DFT results

When TiTaPtAl$_{3}$ (space group Amm2, orthorhombic) is calculated with PET-OMAD-S (machine-learned potential), the minimum optical phonon frequency ω$_{min}$ at the Γ point (imaginary modes negative) is 85.28 cm^-1.